First-principles data

With GGA-PBEsol, we obtain for the (11-20) surface of HfTiPd4Al2 (P-6m2) (10.6 Å film) a density of states within about 0.2 eV of the Fermi energy of 0.764 states/eV per atom. Calculations on the (101) surface of PtAu₄ (I4/m) (d_slab = 6.9 Å) with HSE yield a density of states within about 0.2 eV of the Fermi energy of 0.251 states/eV per atom. Calculations on the (100) surface of La4CoTe2 (I4/mmm) (4.8 Å film) with r²SCAN yield a density of states within about 0.2 eV of the Fermi energy of 1.141 states/eV per atom. Calculations on Mg4Ag5Zn (P4/mmm) with HSE yield a density of states within about 0.2 eV of the Fermi energy of 0.228 states/eV per atom.